First-principles data

We ran r²SCAN on Sr5Ge4 [C2/m] and found that its 4d-projected local density of states at the Fermi level per eV per strontium atom is 0.28, its 4s-projected local density of states at the Fermi level per eV per germanium atom is 0.020 and its 4p-projected local density of states at the Fermi level per eV per germanium atom is 0.17.

When Ba$_{4}$Bi$_{5}$As$_{2}$ [P2/m, No. 10] is calculated with r2SCAN+rVV10, the C11 is 56.2 GPa, the C12 is 28.1 GPa, the C13 is 34.0 GPa, the C22 is 60.0 GPa, the C23 is 24.2 GPa and the C33 is 67.4 GPa.